Calculated properties

Q: What does HSE06 (partly with r2SCAN force constants) + 3- and 4-phonon and isotope scattering give for α-BeO (remark: not checked against measurements)?
A: The average scattering rate τ⁻¹ of 3 THz phonons at 300 K is 12 ns⁻¹, the average scattering rate τ⁻¹ of 4 THz phonons at 300 K is 22 ns⁻¹, the average scattering rate τ⁻¹ of 6 THz phonons at 300 K is 51 ns⁻¹, the average scattering rate τ⁻¹ of 8 THz phonons at 300 K is 75 ns⁻¹, the average scattering rate τ⁻¹ of 12 THz phonons at 300 K is 73 ns⁻¹ and the average scattering rate τ⁻¹ of 16 THz phonons at 300 K is 85 ns⁻¹.